ordered AgHg1.5Cd0.5GaS4 (P1) was studied in HSE06, where its E_form equals -0.51 eV atom⁻¹.
Y4IrTe (yttrium iridium telluride) (Pnma) was studied in G₀W₀@r²SCAN, where its excited-electron lifetime at 2 eV from one-shot GW equals 3.79 fs, its electron IMFP at 2 eV (G0W0) equals 0.7 nm, its electron IMFP at 5 eV (G0W0) equals 0.2 nm, its G0W0 quasiparticle lifetime of holes 2 eV below the Fermi level equals 4.9 fs and its inelastic mean free path (IMFP) of 2 eV holes from G₀W₀ equals 1.3 nm.
ZrCo2Si2 (zirconium cobalt silicide) (I4/mmm) was studied in r²SCAN, where its total magnetic moment per atom equals 0.00 μB/atom.
NiCo3O6 (nickel cobalt oxide) (P2/m) was studied in r²SCAN, with independent particles, where its film extinction coefficient at 365 nm equals 1.85 and its optical constant n of the film at a wavelength of 365 nm equals 2.18.
La(CN2)F (Cmcm) was studied in r²SCAN+rVV10, where its computed band gap equals 3.10 eV.
ScNiGa2 intermetallic (Cmcm) was studied in r²SCAN, where its B0 equals 119 GPa.
Na2MgIn intermetallic (F-43m) was studied in r²SCAN, where its minimum over directions of the phonon-limited resistivity ρ at 300 K (r2SCAN, with SOC correction if any) equals 15.05 micro-ohm cm.
A (010) slab of Sc2Cd3In3 intermetallic (Pmmm) was studied in r²SCAN, where its E_surf equals 0.98 J/m2.
Y2AuTe (yttrium gold telluride) (Cmcm) was studied in r²SCAN+rVV10, where its E_form equals -1.25 eV atom⁻¹.
Within AMSET without the carriers' screening of phonons (r²SCAN's bands fitted to HSE06's, with spin-orbit coupling), Ba3NbAs3O (Pnma) is found to have a p-type carrier mobility at 600 K computed with AMSET of 5 cm²/Vs, an AMSET power factor S²σ at optimal hole doping at 600 K of 2.4 μW/(cm K²), a p-type Seebeck coefficient S (10¹⁹ cm⁻³, 600 K, AMSET) of 378 μV/K, a p-type zT_max at 600 K for an assumed κ_lat of 0.14, a hole drift mobility along the second-best axis at T = 600 K from AMSET of 6 cm²/Vs and an intrinsic hole–polar-phonon scattering rate at 600 K of 338.9 per ps.
Within the RPA on formation and cohesion (on r²SCAN's orbitals), CaCoC (calcium cobalt carbide) (P4_2/mmc) is found to have a RPA atomization energy per atom of 4.12 eV atom⁻¹.
A (2-1-11) slab of PbMn2Cl6 (lead manganese chloride) (P-31m) was studied in r²SCAN+U+rVV10 (remark: perhaps lowered by a distortion), where its E_surf equals 0.36 J/m2.
Zr6RuO (zirconium ruthenium oxide) (R-3) was studied in r²SCAN, where its redness minus yellowness (a* − b*) equals -1.9.
Mn2V3O8 (manganese vanadium oxide) (C2/m) (double counting: fixed, bands: r2scan, kelvin: 600, wavelength: 633) was studied in r²SCAN+DMFT at 600 K with no U on the anions and a fixed double counting (remark: as a metal, which may be false), where its Eg from paramagnetic DMFT optics equals 0.0 eV, its 633 nm optical reflectivity within DMFT equals 22 %, its α(633 nm) from DMFT equals 9.3 per μm, its DMFT optical spectral weight below 0.5 eV relative to band theory equals 26 %, its DMFT solar absorptance of a flat metal surface equals 79 % and its visible light transmittance of a 10 nm metal film (DMFT) equals 68 %.
SmAlO3 (samarium aluminum oxide) (Pnma) was studied in DD-r²SCANH (remark: 4f levels left out), where its computed band gap equals 7.28 eV.
Within r²SCAN+rVV10, PbCu2CdTe3S (Cm) is found to have an E_form of -0.24 eV atom⁻¹.
HfNb3C4 (C2/m) was studied in r²SCAN, where its total magnetic moment per atom equals 0.00 μB/atom.
A (011) slab of RbAu3Ga2 intermetallic (Pnma) was studied in r²SCAN, where its E_surf equals 0.59 J/m2.
Within r²SCAN+rVV10, Ag3CuIn4Te8 (silver copper indium telluride) (P-4) is found to have a B0 of 46 GPa.
YPt2B2C (I4/mmm) was studied in r²SCAN, where its total magnetic moment per atom equals 0.00 μB/atom.
tetragonal BaO2 was studied in r²SCAN, where its B0 equals 77 GPa. In experiments on BaO2 (I4/mmm), the bulk modulus is 105 GPa.
Within r²SCAN, ScPd3Sn intermetallic (Cmcm) is found to have a density ρ of 9.49 g/cm³, an energy relative to competing phases of 4 meV atom⁻¹, a cohesive energy of 4.72 eV atom⁻¹ and a DOS(EF) of 0.42 per eV per atom.
BaCuCl3 (Cmcm) (temperature: 900, bands: hse06, carriers: electrons, doping: 19) was studied in phonons at Γ and the response to a field (r²SCAN+rVV10), where its static dielectric constant used in AMSET equals 7.3 and its effective polar-optical-phonon (POP) energy equals 24 meV.
Mn8Co intermetallic (I4/mmm) was studied in r²SCAN, where its total magnetic moment per atom equals 0.00 μB/atom.